DFT results

orthorhombic Rb2FeO4(210) surface (Pnma) by DFT (r2SCAN) → surface energy 0.30 J/m²
D019 WIr3 (P63/mmc), (10-13) surface by DFT (r2SCAN) → surface energy 3.16 J/m²
monoclinic SrCaMgSi2O7(11-1) surface (P21) by DFT (r2SCAN) → surface energy 1.19 J/m²
orthorhombic CNSF5(210) surface (Pnma), differently terminated by r2SCAN+rVV10 → surface energy 0.10 J/m²
Cs2GeSe3 (C2/m), (010) surface by r2SCAN+rVV10 → surface energy 0.22 J/m²
monoclinic Al2Te2Se(31-1) surface (Cc) by r2SCAN+rVV10 → surface energy 0.50 J/m²
27R-SiC(11-23) surface (R3m) by DFT (r2SCAN) (remark: may be polar) → surface energy 3.31 J/m²; vs expt.: SiC (phase not stated): mean surface energy 2.8 J/m² (ceramic)
hexagonal BaPdZn(10-12) surface (P63/mmc) by DFT (r2SCAN) → surface energy 0.59 J/m²
orthorhombic MnFe14Al(112) surface (Cmmm) by DFT (r2SCAN) → surface energy 2.49 J/m²
Ru5CuAl6 (Immm), (101) surface by RPBE → surface energy 2.16 J/m²
cubic Fe9Co7(100) surface (Pm-3m) by RPBE → surface energy 2.35 J/m²
AuAsTe (C2/m), (201) surface by r2SCAN+rVV10 → surface energy 0.37 J/m²
monoclinic CoNi3Ge4(011) surface (Pm) by DFT (r2SCAN) → surface energy 1.47 J/m²
MgXe7I8F56 (C2/m), (100) surface by r2SCAN+rVV10 (remark: perhaps lowered by a distortion) → surface energy 0.22 J/m²
monoclinic Ca4CeN4(101) surface (C2/m) by DFT (r2SCAN) → surface energy 0.75 J/m²
monoclinic Ag2InGaTe2Se2(110) surface (C2) by r2SCAN+rVV10 → surface energy 0.39 J/m²